Simulation summary

We ran DFT (r2SCAN) on TiIrRh [#10] ((1,1) superlattice) and found that its average distance from Ir to its 12 nearest neighbors is 2.729 Å and its average distance from Rh to its 12 nearest neighbors is 2.731 Å.